NiO2F2 in P-1 (ε_[010] = -1.2%, uniaxial) was studied in r²SCAN+rVV10, where its lattice constant a equals 4.723 Å, its lattice constant b equals 4.825 Å, its lattice constant c equals 5.297 Å, its density equals 3.993 g/cm³, its mean distance to the nearest neighbour equals 1.600 Å and its shortest distance from F to its first shell of neighbours equals 1.815 Å. Within PET-MAD-S 1.6 (machine-learned potential), ordered Mg0.5Cd0.5Sc4Zr in I4/mmm is found to have a shear modulus (Hill average) of 25.92 GPa, a Young's modulus (Hill average) of 66.47 GPa, a highest zone-centre vibration of the computed cell of 258.3 cm⁻¹, an energy of mixing from MgSc4Zr and CdSc4Zr in the P4/mmm structure of -7.182 meV/atom, a Poisson's ratio (Hill average) of 0.282 and a longitudinal speed of sound in a polycrystal of 4.667 km/s.